Computed values

## MgVSi2O6 in C2/c
r2SCAN, with faces that a learned potential relaxed and DFT didn't results
energy of formation of a 5 nm nanocrystal based on surface slabs optimised with an ML potential instead of DFT: -2.756 eV per atom

## Sc21KTe32 in No. 10
r2SCAN+rVV10, with faces that a learned potential relaxed and DFT didn't results
energy of formation of a 5 nm nanocrystal based on surface slabs optimised with an ML potential instead of DFT: -1.297 eV per atom

## Mo7S13 in No. 51
r2SCAN+D4, with faces that a learned potential relaxed and DFT didn't results
energy of formation of a 5 nm nanocrystal based on surface slabs optimised with an ML potential instead of DFT: -0.781 eV per atom

## Na3VS3O12 in No. 148
r2SCAN, with faces that a learned potential relaxed and DFT didn't results
energy of formation of a 5 nm nanocrystal based on surface slabs optimised with an ML potential instead of DFT: -1.861 eV per atom

## Zr3C2Sb in No. 194
r2SCAN, with faces that a learned potential relaxed and DFT didn't results
energy of formation of a 5 nm nanocrystal based on surface slabs optimised with an ML potential instead of DFT: -0.692 eV per atom

## Ti2IrPtGe2 in P-4m2
r2SCAN, with faces that a learned potential relaxed and DFT didn't results
energy of formation of a 5 nm nanocrystal based on surface slabs optimised with an ML potential instead of DFT: -0.584 eV per atom

## AlCu2Tb in No. 225, face: (1 0 0)
PBEsol, with faces that a learned potential relaxed and DFT didn't results
energy of formation of a 5 nm nanocrystal based on surface slabs optimised with an ML potential instead of DFT: -0.159 eV per atom

## Ga2MoTa3C3 in No. 160
r2SCAN+rVV10, with faces that a learned potential relaxed and DFT didn't results
energy of formation of a 5 nm nanocrystal based on surface slabs optimised with an ML potential instead of DFT: -0.284 eV per atom